First-principles data

Crystal  System  Theory  Remark  IR intensity per cell with the field normal to the surface [km/mol]
hydroxylated (101) face of α-cristobalite SiO2 with 4.9 OH nm⁻² present as single silanols  band of the O-H stretch of weakly hydrogen-bonded OH bonded to Si (the higher in wavenumber of 2 such; one mode per cell) at the reacting site before the step O-SiMe3* + AlMe2(OiPr) → O-AlMe(OiPr)* + SiMe4 (earlier: SiMe3(NMe2) binds at O-H and loses NMe2 as HNMe2), 1.6 nm² surface cell  r2SCAN+rVV10  not checked against measurements  1.7